First-principles data

vdW-DF2 run on tantalum disulfide in #166, 2D sheet, 1 layer finished: density of states within about 0.2 eV of the Fermi energy = 0.655 states/eV per atom
PBEsol+SOC run on Re₂C in #194 finished: density of states within about 0.2 eV of the Fermi energy = 0.248 states/eV per atom
GGA-PBEsol run on CuAl, (110) surface slab, about 10 Å thick, with Bi for the outermost Al finished: density of states within about 0.2 eV of the Fermi energy = 0.396 states/eV per atom
GGA-PBE run on ω-zirconium finished: density of states within about 0.2 eV of the Fermi energy = 0.955 states/eV per atom
r²SCAN+rVV10 run on Li2Ga, (010) film, about 9 Å thick (remark: doubtful) finished: density of states within about 0.2 eV of the Fermi energy = 0.400 states/eV per atom
GGA-PBEsol run on TiMo3N2 in Imm2 finished: density of states within about 0.2 eV of the Fermi energy = 0.395 states/eV per atom
GGA-PBEsol run on ζ-Fe2N-type ditungsten carbide, (0 1 0) facet, 12.1 Å film finished: density of states within about 0.2 eV of the Fermi energy = 0.536 states/eV per atom
PW91+SOC run on B2 HfRu, (1 1 0) facet, 6.8 Å film finished: density of states within about 0.2 eV of the Fermi energy = 0.643 states/eV per atom
GGA-PBE run on ScBN₂ in #12 finished: density of states within about 0.2 eV of the Fermi energy = 0.122 states/eV per atom
WC run on FeB-type TiSi in Pnma, (010) surface, 11.0 Å film finished: density of states within about 0.2 eV of the Fermi energy = 0.576 states/eV per atom
GGA-PBEsol run on TaMnGe₄ in #12, (1 0 0) facet, 8.2 Å film finished: density of states within about 0.2 eV of the Fermi energy = 0.672 states/eV per atom, spin polarization near the Fermi level = 2.54 %, largest single-site spin moment (m_max) = 1.749 μB
LDA run on Mo₂Re in #69, (1 0 0) facet, 6.2 Å film finished: density of states within about 0.2 eV of the Fermi energy = 0.622 states/eV per atom
GGA-PBEsol run on hexagonal tantalum disilicide, (0001) facet, 10.9 Å film finished: density of states within about 0.2 eV of the Fermi energy = 0.710 states/eV per atom
GGA-PBE run on C54 titanium digermanide, (1 0 0) facet, 3.7 Å film finished: density of states within about 0.2 eV of the Fermi energy = 0.663 states/eV per atom
GGA-PBE run on TiGeSi in C2/c, (010) surface, 8.4 Å film finished: density of states within about 0.2 eV of the Fermi energy = 0.574 states/eV per atom
GGA-PBEsol run on TiTa2Ru3 in P4/mmm finished: density of states within about 0.2 eV of the Fermi energy = 0.889 states/eV per atom, G_Hill = 90.83 GPa, Young's modulus (Voigt–Reuss–Hill average) = 244.1 GPa, C11 = 401.6 GPa, C12 = 174.6 GPa, C13 = 208.0 GPa